First-principles data

amorphous HfO2 surface with an OH density of 6.7 nm⁻², Si3H8 adsorbed, 1.19 nm² periodic slab model / rev-vdW-DF2//r2SCAN+rVV10 (remark: not checked against measurements; one patch of a glass that a learned potential made) / E_ads of the molecule (negative = bound) -0.65 eV
bare TiN(100) surface, reaction Ru(cymene)(chd) → Ru(cymene)* + chd* (Ru(cymene)(chd) = (1,3-cyclohexadiene)(p-cymene)ruthenium) at a full inhibitor layer of bis(dimethylamino)dimethylsilane (bound by SiMe2(NMe2)2 → SiC4H12N* + C2H6N*; 1.1 per nm²), 1.78 nm² supercell, gas pressure 10 Pa / transition-state theory on rev-vdW-DF2//r2SCAN+rVV10 (remark: not checked against measurements; a spectator ligand has slipped on or left its metal; an unconfirmed saddle; other bonds change too; with estimated vibrations) / lg(k_rev/s⁻¹), T = 250 °C -0.3
amorphous SiO2 with 4.1 OH per nm², reaction O-H* + Mo(MeCp)(CO)2(NO) → O-Mo(CO)2(NO)* + MeCpH (Mo(MeCp)(CO)2(NO) = dicarbonyl(methylcyclopentadienyl)(nitrosyl)molybdenum) at a full inhibitor layer of (dimethylamino)trimethylsilane (bound by SiMe3(NMe2) + H* → SiC3H9* + C2H7N; 2.8 per nm²), less one molecule per cell,, 1.45 nm² cell / ωB97M-V//r2SCAN+rVV10 (remark: not checked against measurements; one patch of a glass that a learned potential made; the slab has a lower form) / reaction energy from the separated reactants to the separated products 0.89 eV
pristine Cu(111), reaction Mo(PhEt)2 → Mo(PhEt)* + PhEt* (Mo(PhEt)2 = bis(ethylbenzene)molybdenum), 1.48 nm² periodic slab model / r2SCAN+rVV10 (remark: not checked against measurements; a structure isn't fully relaxed) / ΔE, separated reactants → adsorbed products -1.61 eV
pristine W(110), (cyclopentadienyl)trimethoxohafnium adsorbed on a full inhibitor layer of butanethiol (bound by BuSH → C4H9S* + ½ H2; 6.1 per nm²), 1.48 nm² periodic slab model / r2SCAN+rVV10 (remark: not checked against measurements) / E_ads of the molecule (negative = bound) -0.45 eV
pristine Mo(110), MoO2Cl2 adsorbed on a full inhibitor layer of pinacolborane (bound by HBpin → BC6H12O2* + ½ H2; 2.6 per nm²), 1.54 nm² supercell, gas pressure 10 Pa / transition-state theory on rev-vdW-DF2//r2SCAN+rVV10 (remark: not checked against measurements; its electronic state is in doubt; the adsorbed precursor is ionized, so this holds only at about one per cell; with estimated vibrations) / log10 of the fractional coverage of physisorbed or chemisorbed intact molecules in equilibrium with the gas at 400 °C, not counting reactions -6.5
bare Ru(10-10), MoCl5 adsorbed on a full inhibitor layer of (dimethylamino)trimethylsilane (bound by SiMe3(NMe2) → SiC5H14N* + ½ H2; 2.2 per nm²), 0.92 nm² cell, gas at 10 Pa / transition-state theory on r2SCAN+rVV10 (remark: not checked against measurements; r2SCAN+rVV10's magnetism here may be an artefact; with estimated vibrations) / log10 of the fractional coverage of physisorbed or chemisorbed intact molecules in equilibrium with the gas at 400 °C, not counting reactions 0.0
amorphous WO3 slab with a surface OH density of 4.1 per nm², modeling the native oxide on tungsten, reaction [C4H9O3P]H* + HfCl4 → [C4H9O3P]HfCl3* + HCl at a full inhibitor layer of butylphosphonic acid (bound by BuPO3H2 + OH* → PC4H10O3* + H2O; 1.4 per nm²), less one molecule per cell,, 1.46 nm² supercell, gas pressure 10 Pa / transition-state theory on rev-vdW-DF2//r2SCAN+rVV10 (remark: not checked against measurements; one patch of a glass that a learned potential made; with estimated vibrations) / Arrhenius E_a of the reaction from the adsorbed state at 250 °C 0.26 eV / common logarithm of the forward reaction rate coefficient (per second, from the adsorbed state) at 250 °C 10.7 / lg(k_rev/s⁻¹), T = 250 °C 12.0 / log10 of the reactive sticking probability at 250 °C 0.0
a-Si3N4 with 4.3 NH2/nm² and 4.3 NH/nm², reaction [C8H18O3P]* + Ru(tmm)(CO)3 → [C8H18O3P]Ru(tmm)(CO)2* + CO (Ru(tmm)(CO)3 = tricarbonyl(trimethylenemethane)ruthenium) at a full inhibitor layer of octylphosphonic acid (bound by OctPO3H2 + NH2* → PC8H18O3* + NH3; 4.3 per nm²), less one molecule per cell,, 1.16 nm² supercell, gas pressure 10 Pa / transition-state theory on r2SCAN+rVV10 (remark: not checked against measurements; a lower path may exist; a structure isn't fully relaxed; energies may be too low, as the slab itself rearranged; from a constrained structure, not a true saddle; its edge-sharing tetrahedra may be unusually reactive; one patch of a glass that a learned potential made; the reference layer relaxed to a lower form; the slab has a lower form; with estimated vibrations) / Arrhenius E_a of the reaction from the adsorbed state at 250 °C 5.14 eV / log10 of the prefactor of the reaction from the adsorbed state in s⁻¹ at 250 °C 13.5 / common logarithm of the forward reaction rate coefficient (per second, from the adsorbed state) at 250 °C -36.1 / log10 of the reactive sticking probability at 250 °C -48.0